Calculations on Rh2Pt5 (space group No. 12) with GGA-PBEsol yield a DOS within ~0.2 eV of EF of 1.810 states/eV per atom. With WC, we obtain for BeNi2Si (space group No. 123) a DOS within ~0.2 eV of EF of 0.436 states/eV per atom and an average vF of 6.321 10⁵ m/s. Calculations on Ce2Pd4CuGa3 (space group No. 115) with r2SCAN meta-GGA yield a DOS within ~0.2 eV of EF of 0.723 states/eV per atom, a DOS spin polarization near EF of 17.45 % and a maximum atom-resolved spin moment of 0.963 μ_B. Calculations on Sc5HfMn4 (space group P4/mmm) with AM05 yield a DOS within ~0.2 eV of EF of 1.799 states/eV per atom, a DOS spin polarization near EF of -55.12 % and a maximum atom-resolved spin moment of 3.235 μ_B.